(010)-oriented Y2RhSn surface (#11), slab thickness = 5.8 Å by r2SCAN -> mean nearest-neighbour (NN) spacing 2.725 Å, slab thickness d between the centres of the outermost atoms 3.754 Å, closest atom–atom distance 2.679 Å
Pt3Pb7 (#229) by PBEsol -> electronic DOS in a window of about ±0.4 eV centered on the Fermi energy 0.490 states/eV per atom
YNbN2 (P63/mmc) by PET-OMat-S (machine-learned potential) -> bulk elastic modulus 215 GPa
Ag4CuIn (#156), neutral vacancy on the silver sublattice (site 4 of 4), calculated in a cell of 24 atoms by MS0 -> electronic DOS in a window of about ±0.4 eV centered on the Fermi energy 0.288 states/eV per atom
(11-20)-oriented RbCdInCl6 surface (#149), slab thickness = 10.0 Å by HSE06 -> electron affinity (EA) 3.67 eV
InSb2O4Br (#123) by r2SCAN -> lattice constant a 3.737 Å, cell parameter along the c axis 9.077 Å
(100)-oriented Ni4Zn3Ge surface (#139), slab thickness = 5.7 Å by HSE06 -> work function Φ 4.58 eV
ScAlO3 perovskite (Pnma), Co substituting for Sc, 1 in 8 by GW (G0W0@r2SCAN) -> calculated HOMO-LUMO gap 2.777 eV
Ti2MoWGe4Si4 (#21) by PBEsol -> longitudinal wave speed c_L in a polycrystal 6.435 km/s, v_t (polycrystal) 3.804 km/s, Debye temperature (elastic) 516.6 K
Hf3TiNb2CoSb2 (#38) by MACE-MPA-0 (machine-learned potential) -> bulk elastic modulus 151 GPa
(001)-oriented TlZnCl3 surface (#12), slab thickness = 14.6 Å by HSE06 (remark: doubtful: the cell may not be fully relaxed) -> calculated electronic band gap 5.27 eV
(10-11)-oriented Mg8ScPt6 surface (#148), slab thickness = 12.3 Å by HSE06 -> calculated electronic band gap 0.00 eV